Simulation summary

InGaZnO₄ (amorphous, 6.9 surface OH per nm²), N atom (bonded to 2 H and N; accepting an H bond from O) of intact adsorbed N2H4, coverage 0.86 per nm²
functional: HSE06 ΔSCF on r2SCAN+rVV10 geometries
remark: its lab check passed, but had no case like this; one small patch, and a learned potential made the glass; the surface is metastable, as it has a lower form
N 1s BE (vs. E_vac of the adsorbate-free surface, one-point calibration to experiment): 404.93 eV

*Al(C₂H₅)₂ + *NiCl₂ → *Al(C₂H₅)₂Cl + *NiCl on the mixed Al/Ni-terminated NiAl(110) surface
functional: optB88-vdW//rev-vdW-DF2
remark: this method puts whole depositions too far uphill
surface reaction energy ΔE, each adsorbate in its own cell: -0.11 eV

clean TiN(100) surface after addition of 11.2 F/nm², recoil ejection of F from the surface, kick along the outward normal to the F atom, which has 1 F-Ti bond to the surface and is outermost, 0.71 nm² cell at 0 K, one trajectory after a recoil of 6.43 eV
functional: r2SCAN molecular dynamics
atomic-sphere magnetic moment of the F at t = 7.01 fs: 0.00 Bohr magnetons
atomic-sphere magnetic moment of the F at t = 15.71 fs: 0.00 Bohr magnetons
atomic-sphere magnetic moment of the F at t = 25.03 fs: 0.00 Bohr magnetons
atomic-sphere magnetic moment of the F at t = 39.22 fs: 0.46 Bohr magnetons
atomic-sphere magnetic moment of the F at t = 55.82 fs: 0.54 Bohr magnetons

initially bare monoclinic ZrO₂ (1̄11) surface after exchanging 0.8 O nm⁻² for 2 F apiece, reaction O(surface) + F2(g) → 2 F(surface) + 1/2 O2(g), 1.33 nm² cell
functional: HSE06//r2SCAN+rVV10
remark: not checked against measurements
ΔE_r averaged over coverage from 0 to this value: -5.48 eV